Computed values

HfSn<sub>3</sub>Se<sub>8</sub>, ultrathin sheet; PBE; VBM depth below vacuum 5.96 eV
Ca<sub>2</sub>NI (R-3m, #166), (11-20)-oriented surface, 5.6 Å thick layer; LDA; γ<sub>surf</sub> 0.86 J/m²
Sr2SeS (P4/nmm), Sb substituting for Se (site 2 of 2), 25% Sb; r2SCAN (remark: doubtful: the moment doesn't fit the electron count, so bands are partly filled on this k-mesh); total magnetization of the cell 0.664 μB; highest spin magnetic moment among all atomic sites 0.208 μB
In<sub>3</sub>GaSe<sub>4</sub> (Pm, #6), ultrathin sheet, 2 layers thick; HSE06; calculated lowest direct bandgap 1.894 eV
In<sub>6</sub>NP<sub>5</sub> (P2, #3), neutral vacant P site (site 1 of 3), 24 atoms per supercell, pure elements as reference; AM05 (remark: doubtful: it includes the strain energy of another functional's geometry); defect formation enthalpy ΔH<sub>f</sub> 2.28 eV
Na<sub>6</sub>MnTe<sub>4</sub> (P6<sub>3</sub>mc, #186); TPSS; highest spin magnetic moment among all atomic sites 4.176 μB
WMo<sub>3</sub>Ge<sub>4</sub>Si<sub>4</sub> (P4mm, #99), neutral W on the Mo site (next to 5 Ge and 5 Si), 24 atoms per supercell, pure elements as reference; PBE; defect formation enthalpy ΔH<sub>f</sub> 0.56 eV
α-quartz GeO<sub>2</sub> (P3<sub>1</sub>21, #152), (0001)-oriented surface, 9.6 Å thick layer; PBE; VBM depth below vacuum 8.25 eV
MnCo (P-6m2, #187); PBEsol; volume 10.0 Å^3/atom
t-ZrO<sub>2</sub>, (100)-oriented surface, 7.2 Å thick layer; PBEsol; calculated E<sub>gap</sub> 3.41 eV; vs experiment: bulk ZrO2 (tetragonal, P42/nmc): band gap = 5.8 eV
NbMoN2 (Imm2), S substituting for N (next to 4 Mo and 2 Nb), 25% S; r2SCAN; electronic DOS in a window of about ±0.4 eV centered on the Fermi energy 0.235 states/eV per atom
Pb<sub>5</sub>Se<sub>4</sub>Te (C2/m, #12), (100)-oriented surface, 12.6 Å thick layer; HSE06@PBE; calculated lowest direct bandgap 1.111 eV
CdI2-type NiO<sub>2</sub>; rev-vdW-DF2 (remark: doubtful); c-axis lattice parameter 4.307 Å
4H diamond (C) (P63/mmc), (0001) surface, 4.1 Å film, hydrogen-capped; HSEsol; calculated E<sub>gap</sub> 3.88 eV; vs experiment: bulk C (diamond, Fd-3m): band gap = 5.4 eV (0 K)
Hg<sub>2</sub>AsI (R3m, #160), ultrathin sheet, 1-layer; LDA (remark: doubtful); E<sub>vac</sub> − E<sub>F</sub> 4.22 eV
ReSSe (P-3m1, #164), ultrathin sheet, 2 layers thick; optB88-vdW; electronic DOS in a window of about ±0.2 eV centered on the Fermi energy 0.664 states/eV per atom
Na<sub>2</sub>S<sub>3</sub> (Cmc2<sub>1</sub>, #36); r2SCAN; volume 21.1 Å^3/atom
inverse spinel Cd<sub>2</sub>SnO<sub>4</sub> (Imma, #74), neutral Cd self-interstitial, 28-atom simulation cell; revPBE; highest spin magnetic moment among all atomic sites 0.000 μB
HfZrAl (Ima2, #46), W-on-Zr substitution, 12.5% W-doped; LDA; a-axis length 5.223 Å; lattice constant b 6.607 Å; c-axis lattice parameter 6.605 Å; ⟨d⟩ from the doped site to its 15 NNs 3.146 Å; volume change per atom -2.037 %
α-WSi<sub>2</sub>, (001)-oriented surface, 15.7 Å thick layer; PBE; average nearest-neighbor distance ⟨d<sub>NN</sub>⟩ 2.584 Å; slab thickness between the outermost nuclei 14.30 Å; minimum interatomic distance 2.552 Å
MoTeSe (C2/m, #12), ultrathin sheet, 1-layer; r2SCAN+D3(BJ); orientationally averaged effective hole mass (harmonic average) 0.638 m_e
Mg<sub>3</sub>ZnO<sub>4</sub> (P4/mmm, #123), Cu-on-Zn substitution, site fraction 1/4; LDA+U; total magnetization of the cell 1 μB; highest spin magnetic moment among all atomic sites 0.655 μB
GaAlO<sub>3</sub> (R-3, #148), (10-11)-oriented surface, 8.1 Å thick layer; PBE; conduction band minimum below the vacuum level 4.38 eV
Ca<sub>2</sub>CuO<sub>2</sub>Cl<sub>2</sub> (I4/mmm, #139), (100)-oriented surface, 3.8 Å thick layer; r2SCAN (remark: doubtful: it includes the strain energy of another functional's geometry); γ<sub>surf</sub> 0.68 J/m²
chalcopyrite AgInSe<sub>2</sub> (I-42d, #122), (110)-oriented surface, 4.3 Å thick layer; r2SCAN; conduction band minimum below the vacuum level 3.89 eV
BaPbSO6 (F-43m), (110) surface, 5.9 Å film; PBE; calculated E<sub>gap</sub> 0.00 eV
Pt<sub>4</sub>Te<sub>7</sub>S (P3, #143), Br-on-Te substitution (site 2 of 3), site fraction 1/21; r2SCAN+D3(BJ); electronic DOS in a window of about ±0.4 eV centered on the Fermi energy 0.368 states/eV per atom
Sb<sub>2</sub>SeTe<sub>2</sub> (Pm, #6), ultrathin sheet, 3 layers thick; PBE+D3(BJ); average nearest-neighbor distance ⟨d<sub>NN</sub>⟩ 2.941 Å; geometric thickness (center to center of the outermost atoms) 26.92 Å; average spacing between adjacent layers 9.821 Å
Ru3CoNi4 (P2/m), Pt substituting for Ni (next to 4 Ni and 8 Ru), 1 in 16; PBEsol; electronic DOS in a window of about ±0.4 eV centered on the Fermi energy 1.423 states/eV per atom; spin polarisation in the vicinity of the Fermi level -17.17 %; total magnetization of the cell 12.17 μB; highest spin magnetic moment among all atomic sites 1.765 μB
orthorhombic PtSi, (010)-oriented surface, 9.1 Å thick layer; PBE; E<sub>vac</sub> − E<sub>F</sub> 4.96 eV; vs experiment: PtSi (Pnma): work function = 4.97 eV
TiNbO<sub>4</sub>, (100) thin film, ~10 Å thick ({110} of the parent tetragonal lattice), outermost O replaced by S; PBEsol+U; electronic DOS in a window of about ±0.2 eV centered on the Fermi energy 0.344 states/eV per atom; spin polarisation in the vicinity of the Fermi level 26.48 %; highest spin magnetic moment among all atomic sites 0.879 μB
Nb<sub>4</sub>P<sub>4</sub>SeS<sub>3</sub> (C2, #5); SevenNet-0 (machine-learned potential); bulk modulus 109 GPa